At the r2SCAN level, BaSrMgAsP (Cmc21) shows a powder d of 11.9 pm/V, a largest d with pump and harmonic polarised alike of 28.8 pm/V and a Miller ratio of 0.044 pm/V.
At the r2SCAN level, GaMg2SbN4 (Pmn21) shows a powder d of 1.32 pm/V, a largest d with pump and harmonic polarised alike of 2.35 pm/V and a Miller ratio of 0.019 pm/V.
At the r2SCAN level, GaCuGeS4 (I-4) shows a powder d of 20.2 pm/V, a largest d with pump and harmonic polarised alike of 27.6 pm/V and a Miller ratio of 0.092 pm/V.
At the r2SCAN level, ZnBaB2O5 (C2) shows a powder d of 1.69 pm/V, a largest d with pump and harmonic polarised alike of 2.81 pm/V and a Miller ratio of 0.256 pm/V.
According to r2SCAN, Te2SO7 (Pmn21) has a powder d of 5.27 pm/V, a largest d with pump and harmonic polarised alike of 9.08 pm/V and a Miller ratio of 0.176 pm/V.
According to r2SCAN, SrGe3S4 (Pm) has a powder d of 14.1 pm/V, a largest d with pump and harmonic polarised alike of 24.1 pm/V and a Miller ratio of 0.021 pm/V.
According to r2SCAN, MoTeSe (R3m) has a powder d of 51.4 pm/V, a largest d with pump and harmonic polarised alike of 112 pm/V and a Miller ratio of 0.021 pm/V.
At the r2SCAN level, Al4ZnAs4Se (R3m) shows a powder d of 23.2 pm/V, a largest d with pump and harmonic polarised alike of 32.5 pm/V and a Miller ratio of 0.071 pm/V.